First-principles data

## TaNbVN3 (space group P3m1), +3.6% biaxial strain in the (0001) plane, other dimensions held
PBE results
strain energy per atom: 58.28 meV atom⁻¹
average in-plane normal stress (+ tensile, − compressive): 23.49 GPa

## orthorhombic SnSi$_{3}$C$_{2}$Ge$_{2}$ (space group Pmm2, #25), +2.4% biaxial strain in the (001) plane
MACE-MPA-0 (machine-learned potential) results
remark: doubtful: it relaxed to a cell whose proportions differ from the given one's by over 8%
strain energy per atom: 6.309 meV atom⁻¹
average in-plane normal stress (+ tensile, − compressive): 2.547 GPa

## monoclinic Al$_{4}$W (space group Cm, #8), +1% biaxial strain in the (010) plane
PBE results
strain energy per atom: 2.489 meV atom⁻¹
average in-plane normal stress (+ tensile, − compressive): 2.471 GPa

## B1 LiBr, +3.6% shear strain between [001] and [110]
PBE results
strain energy per atom: 1.627 meV atom⁻¹
tangential stress: 0.693 GPa

## TiSnSSe3, sheet, +1% uniaxial strain along a shortest lattice vector
PET-OMAD-S (machine-learned potential) results
strain energy per atom: 0.655 meV atom⁻¹
σ$_{2D}$ (uniaxial, tensile positive): 0.537 N/m

## trigonal NbZrHfN$_{3}$ (space group P3m1, #156), +4.5% uniaxial strain along [0001]
PW91 results
remark: doubtful
strain energy per atom: 20.45 meV atom⁻¹

## Hf3Zr2S10 (space group P-3m1), +4.5% shear strain between [1-100] and [11-20]
MACE-MPA-0+D3(BJ) (machine-learned potential) results
strain energy per atom: 8.430 meV atom⁻¹
tangential stress: 2.736 GPa

## hexagonal ordered W$_{0.75}$Mo$_{0.25}$S$_{2}$ (space group P$\bar{6}$m2, #187), +2.4% biaxial strain in the (0001) plane, other dimensions held
PET-OMat-S+D3(BJ) (machine-learned potential) results
strain energy per atom: 16.86 meV atom⁻¹
average in-plane normal stress (+ tensile, − compressive): 6.155 GPa

## Si3Ge2Sn (space group P3m1), +1% uniaxial strain along [0001]
GFN1-xTB (tight binding) results
strain energy per atom: 0.904 meV atom⁻¹
uniaxial stress (tension positive): 1.180 GPa

## monoclinic GeSiN$_{2}$O (space group P2$_{1}$, #4), -1.5% biaxial strain in the (100) plane
PBE results
strain energy per atom: 4.432 meV atom⁻¹
average in-plane normal stress (+ tensile, − compressive): -3.471 GPa

## cubic ScNi (space group Pm$\bar{3}$m, #221), -3% biaxial strain in the (001) plane
LDA results
remark: doubtful
strain energy per atom: 18.45 meV atom⁻¹

## trigonal Al$_{3}$NPAs (space group P3m1, #156), -1.6% biaxial strain in the (0001) plane
LDA results
strain energy per atom: 5.097 meV atom⁻¹
average in-plane normal stress (+ tensile, − compressive): -2.778 GPa